Simulation summary

formula & space group & case & functional & density of states within about 0.2 eV of the Fermi energy [states/eV per atom] \\
\hline
Ni3Cu3Sn2 & R3m & at 20 GPa & DFT-PBEsol & 0.406 \\
Ti-W compound Ti$_{3}$W$_{4}$ & Fmmm & under uniaxial strain of -1.6% in the [001] direction & DFT-PBEsol & 1.199 \\